Relaxed structures from a DFT study of Ca on Al's site next to a vacancy of O in Al2O3 (R-3c)

They can include metastable forms, forms that only their symmetry keeps from distorting, and reference structures, such as a clean host or a free molecule. Many lattices were held, and may come from another functional. Learned potentials proposed many of the starting structures, and made any amorphous part.

A supercell with the defect (75 Al, 1 Ca and 113 O atoms, charge +2, net moment 1 μB), relaxed in HSE06:
189
Lattice="4.7596 10.9917 -4.3321 7.1393 -9.6178 -4.3321 -11.8989 -1.374 -4.3321" pbc="T T T"
Al 0.032 0.004 -11.108
Al 0.042 -2.777 -10.632
Al -2.376 1.369 -10.593
Al 2.39 1.38 -10.589
O 1.664 -2.861 -9.755
O -0.613 -1.27 -9.793
O -3.235 -0.057 -9.809
O 6.223 -0.002 -9.759
O 4.04 1.258 -9.757
O -3.117 -5.355 -9.734
O -0.941 -4.088 -9.737
O -3.157 -2.802 -9.672
O 4.04 -1.261 -9.749
O 1.479 0.01 -9.749
O -0.725 1.237 -9.734
O -3.11 2.86 -9.745
O 1.649 2.86 -9.746
O -0.928 4.087 -9.736
O -3.105 5.378 -9.745
Al -2.199 -1.371 -9.117
Al -4.778 -5.499 -8.907
Al -0.01 -5.488 -8.908
Al 2.392 -1.375 -8.912
Al 7.144 -1.372 -8.911
Al 0.004 2.733 -8.895
Al 4.769 2.728 -8.932
Al -2.419 6.855 -8.87
Al -4.721 2.819 -8.836
Al -4.766 -8.243 -8.424
Al -2.404 -4.118 -8.412
Al 2.384 -4.126 -8.424
Al 0.035 0.009 -8.445
Al 4.762 -0.004 -8.421
Al 9.523 -0.002 -8.435
Al -2.367 4.129 -8.411
Al 2.376 4.118 -8.427
Al -4.751 8.259 -8.433
Ca -4.555 -0.315 -7.91
O -3.832 -9.606 -7.584
O -6.414 -8.364 -7.576
O -1.647 -8.349 -7.574
O -4.029 -6.757 -7.576
O 0.727 -6.761 -7.589
O -6.215 -5.495 -7.565
O -1.464 -5.483 -7.579
O 3.302 -5.499 -7.573
O -4.054 -4.224 -7.558
O 0.721 -4.233 -7.591
O 5.486 -4.232 -7.578
O -6.362 -2.63 -7.597
O -1.737 -2.578 -7.58
O 3.097 -2.635 -7.58
O 7.875 -2.632 -7.566
O 0.9 -1.375 -7.585
O 5.678 -1.39 -7.599
O 10.437 -1.366 -7.568
O -1.786 -0.176 -7.62
O -6.619 -0.09 -7.594
O 3.1 -0.119 -7.583
O 7.873 -0.134 -7.598
O 0.708 1.471 -7.572
O 5.482 1.485 -7.584
O 10.27 1.481 -7.602
O -3.973 1.674 -7.552
O 3.28 2.735 -7.6
O 8.047 2.73 -7.557
O -6.22 2.754 -7.596
O -1.439 2.755 -7.57
O 0.732 4.007 -7.578
O 5.498 3.997 -7.562
O -4.021 4.081 -7.572
O -6.409 5.61 -7.585
O -1.653 5.608 -7.557
O 3.117 5.607 -7.589
O -3.83 6.89 -7.577
O 0.939 6.862 -7.584
O -6.398 8.128 -7.608
O -1.644 8.144 -7.591
O -4.03 9.735 -7.581
Al 9.526 -2.755 -6.75
Al -7.156 -6.88 -6.735
Al -2.366 -6.874 -6.741
Al 2.378 -6.875 -6.746
Al 0.038 -2.768 -6.741
Al 4.751 -2.752 -6.75
Al 7.157 1.311 -6.709
Al -7.178 1.404 -6.747
Al -2.373 1.419 -6.734
Al 2.355 1.355 -6.738
Al -4.749 5.52 -6.734
Al 0.002 5.484 -6.726
Al 4.762 5.503 -6.728
Al -2.384 9.619 -6.739
Al -4.933 -3.007 -6.562
Al 2.383 -9.622 -6.254
Al 0.004 -5.504 -6.26
Al 2.386 -1.377 -6.253
Al 7.11 -1.383 -6.274
Al -7.216 -1.336 -6.287
Al -9.535 2.76 -6.253
Al 4.653 2.754 -6.321
Al 2.384 6.863 -6.254
Al 7.147 6.864 -6.259
Al -4.755 -5.6 -6.244
Al 4.757 -5.498 -6.247
Al -4.749 2.771 -6.232
Al -0.003 2.754 -6.248
Al -2.372 6.867 -6.236
Al -2.226 -1.41 -6.141
O -5.462 -1.486 -5.55
O -3.197 0.023 -5.576
O 6.379 2.772 -5.55
O -3.335 -2.741 -5.478
O 6.376 0.1 -5.462
O 4.033 -9.733 -5.425
O 1.656 -8.137 -5.428
O 6.412 -8.134 -5.42
O -0.914 -6.871 -5.41
O 3.836 -6.884 -5.414
O -3.106 -5.614 -5.416
O 1.647 -5.618 -5.413
O 6.404 -5.609 -5.401
O -0.735 -3.996 -5.439
O 4.031 -4.014 -5.415
O 1.467 -2.761 -5.417
O 6.211 -2.755 -5.415
O -8.047 -2.749 -5.424
O -10.244 -1.484 -5.413
O -0.657 -1.487 -5.395
O 4.033 -1.486 -5.415
O -7.891 0.126 -5.394
O 1.647 0.11 -5.418
O -0.95 1.342 -5.427
O -10.45 1.386 -5.408
O -5.681 1.359 -5.442
O 3.811 1.386 -5.437
O -7.875 2.649 -5.42
O -3.096 2.626 -5.37
O 1.635 2.631 -5.413
O -5.494 4.241 -5.411
O -0.727 4.231 -5.405
O 4.009 4.238 -5.427
O -3.3 5.5 -5.4
O 1.456 5.498 -5.413
O 6.217 5.501 -5.409
O -0.717 6.759 -5.416
O 4.033 6.764 -5.419
O 1.656 8.354 -5.431
O 6.421 8.353 -5.424
O 3.837 9.614 -5.43
O -5.502 -4.11 -5.328
Al 4.768 -8.254 -4.575
Al -2.367 -4.143 -4.573
Al 2.385 -4.137 -4.573
Al -9.529 0.009 -4.566
Al -4.773 -0.005 -4.569
Al 4.748 0.031 -4.612
Al -2.373 4.137 -4.557
Al 2.365 4.122 -4.568
Al 4.771 8.249 -4.591
Al 0.025 0.015 -4.545
Al 2.393 -6.884 -4.095
Al 0.023 -2.758 -4.077
Al 4.75 -2.753 -4.114
Al -7.146 1.372 -4.099
Al -2.361 1.417 -4.056
Al 2.377 1.378 -4.084
Al -0.001 5.503 -4.081
Al 4.754 5.497 -4.095
Al -4.749 -2.765 -4.008
O 3.105 -5.394 -3.251
O 0.925 -4.13 -3.251
O -1.657 -2.857 -3.282
O 3.115 -2.87 -3.252
O -4.024 -1.266 -3.278
O -6.207 -0.015 -3.275
O -1.477 -0.003 -3.281
O 3.26 -0.039 -3.266
O -4.022 1.245 -3.273
O 0.719 -1.264 -3.239
O 0.72 1.263 -3.249
O -1.638 2.872 -3.232
O 3.073 2.878 -3.248
O 0.914 4.137 -3.236
O 3.108 5.39 -3.246
Al -2.37 -1.376 -2.409
Al 2.368 -1.395 -2.411
Al 0.007 2.756 -2.395
Al 0.009 0.001 -1.914
